According to r²SCAN-D4//ωB97X-D3(BJ), the gas-phase dissociative electron attachment e⁻ + InH(NMe2) → In(NMe2)⁻ + H (remark: not checked against measurements) has a thermochemical threshold energy at 0 K of 0.88 eV.

According to PBE0-D3(BJ)//ωB97X-D3(BJ), the gas-phase dissociative ionization e⁻ + Zr(MeCp)(OMe) → Zr(OMe)⁺ + MeCp + 2 e⁻ (remark: not checked against measurements) has a thermochemical threshold energy at 0 K of 10.36 eV.

According to r²SCAN-D4//ωB97X-D3(BJ), the gas-phase ion-pair formation e⁻ + Sn(iPr)(NMe2)2 → Sn(iPr)(NMe2)⁺ + NMe2⁻ + e⁻ (remark: not checked against measurements) has a thermochemical threshold energy at 0 K of 7.69 eV.

According to r²SCAN-D4//ωB97X-D3(BJ), the gas-phase electron-impact dissociative ionization e + NbBr$_{5}$ → NbBr$_{4}$⁺ + Br + 2e (remark: not checked against measurements) has a thermochemical threshold energy at 0 K of 9.68 eV.

At the ωB97M-V//ωB97X-D3(BJ) level, the electron-induced cleavage of a free CHF$_{2}$CF$_{2}$CHF$_{2}$ molecule into neutral CHF$_{2}$CF$_{2}$, the CHF$_{2}$⁺ fragment ion and 2 outgoing electrons (parent molecule: 1,1,2,2,3,3-hexafluoropropane) shows a thermochemical threshold energy at 0 K of 12.58 eV.

At the B2GP-PLYP-D3(BJ)//ωB97X-D3(BJ) level, the gas-phase dissociative electron attachment e⁻ + RhCp(CO)(CNMe) → Rh(CO)(CNMe)⁻ + Cp (CNMe: methyl isocyanide) (remark: not checked against measurements) shows a thermochemical threshold energy at 0 K of 1.95 eV.

According to ωB97M-V//ωB97X-D3(BJ), the gas-phase dissociative ionization e⁻ + RuOCl → RuO⁺ + Cl + 2 e⁻ (remark: not checked against measurements; a ground state's spin is unsure) has a thermochemical threshold energy at 0 K of 11.99 eV.

At the ωB97M-V//ωB97X-D3(BJ) level, the gas-phase reaction e + HfBr$_{4}$ → HfBr$_{3}$ + Br⁺ + 2e (remark: not checked against measurements) shows a thermochemical threshold energy at 0 K of 16.14 eV.

At the CCSD(T)//ωB97X-D3(BJ) level, the gas-phase reaction e + MoH$_{2}$F → MoHF + H⁺ + 2e (remark: not checked against measurements) shows a thermochemical threshold energy at 0 K of 16.16 eV.

According to B2GP-PLYP-D3(BJ)//ωB97X-D3(BJ), the gas-phase dissociative ionization e⁻ + ZnEt(SiMe3) → Zn(SiMe3)⁺ + C2H5 + 2 e⁻ (remark: not checked against measurements) has a thermochemical threshold energy at 0 K of 8.49 eV.

According to PBE0-D3(BJ)//ωB97X-D3(BJ), the gas-phase electron-impact dissociative ionization e + IrO$_{2}$Cl$_{2}$ → IrOCl$_{2}$⁺ + O + 2e (remark: not checked against measurements) has a thermochemical threshold energy at 0 K of 12.77 eV.

At the ωB97M-V//ωB97X-D3(BJ) level, the gas-phase dissociative electron attachment e⁻ + CF3COMe → CF3CO⁻ + CH3 (parent molecule: 1,1,1-trifluoroacetone) (remark: not checked against measurements) shows a thermochemical threshold energy at 0 K of 2.23 eV.

According to B2GP-PLYP-D3(BJ)//ωB97X-D3(BJ), the gas-phase electron-impact dissociative ionization e + HfCl$_{3}$(NCO) → HfCl$_{2}$(NCO)⁺ + Cl + 2e (remark: not checked against measurements) has a thermochemical threshold energy at 0 K of 12.84 eV.

At the B2GP-PLYP-D3(BJ)//ωB97X-D3(BJ) level, the dissociative attachment process e + CH2(SiCl3)2 → H + SiCl3CHSiCl3⁻ in the gas phase (parent molecule: bis(trichlorosilyl)methane) (remark: not checked against measurements) shows a thermochemical threshold energy at 0 K of 0.76 eV.

At the PBE0-D3(BJ)//ωB97X-D3(BJ) level, the reaction TiCl(OH)$_{3}$(g) + e⁻ → Ti(OH)$_{3}$⁺(g) + Cl⁻(g) + e⁻ (remark: not checked against measurements) shows a thermochemical threshold energy at 0 K of 8.01 eV.

According to r²SCAN-D4//ωB97X-D3(BJ), the gas-phase dissociative electron attachment e⁻ + BMe2(OSiMe3) → BMe(OSiMe3)⁻ (rearranged) + CH3 (remark: not checked against measurements) has a thermochemical threshold energy at 0 K of 2.88 eV.

At the r²SCAN-D4//ωB97X-D3(BJ) level, the gas-phase dissociative ionization e⁻ + BH(OiPr) → B(OiPr) + H⁺ + 2 e⁻ (remark: not checked against measurements) shows a thermochemical threshold energy at 0 K of 16.23 eV.

According to r²SCAN-D4//ωB97X-D3(BJ), the gas-phase dissociative ionization e⁻ + SnCl2(OMe2) → SnCl(OMe2)⁺ + Cl + 2 e⁻ (remark: not checked against measurements) has a thermochemical threshold energy at 0 K of 10.25 eV.

At the r²SCAN-D4//ωB97X-D3(BJ) level, the gas-phase dissociative electron attachment e⁻ + AlMe3(py) → AlMe3⁻ + pyridine (py: pyridine) (remark: not checked against measurements) shows a thermochemical threshold energy at 0 K of 1.08 eV.

At the PBE0-D3(BJ)//ωB97X-D3(BJ) level, the gas-phase reaction e + HfI$_{2}$ → HfI + I⁺ + 2e (remark: not checked against measurements; includes a large, rough spin-orbit shift) shows a thermochemical threshold energy at 0 K of 14.23 eV.

At the PBE0-D3(BJ)//ωB97X-D3(BJ) level, the gas-phase dissociative ionization e⁻ + InMe2(OSiH3) → InMe(OSiH3) + CH3⁺ + 2 e⁻ (remark: not checked against measurements) shows a thermochemical threshold energy at 0 K of 12.53 eV.

At the ωB97M-V//ωB97X-D3(BJ) level, the electron-induced cleavage of a free CF$_{3}$NF$_{2}$ molecule into neutral CF$_{3}$, the NF$_{2}$⁺ fragment ion and 2 outgoing electrons (parent molecule: pentafluoromethylamine) shows a thermochemical threshold energy at 0 K of 14.27 eV.

According to CCSD(T)//ωB97X-D3(BJ), the gas-phase DEA reaction e⁻ + RuS → Ru⁻ + S (remark: not checked against measurements; an atom's spin-orbit lowering may be too small) has a thermochemical threshold energy at 0 K of 2.96 eV.

According to r²SCAN-D4//ωB97X-D3(BJ), electron attachment to an isolated Ir(SiH$_{3}$)(CO)$_{3}$ molecule with dissociation into neutral Ir(CO)$_{3}$ and the SiH$_{3}$⁻ anion (remark: not checked against measurements) has a thermochemical threshold energy at 0 K of 1.68 eV.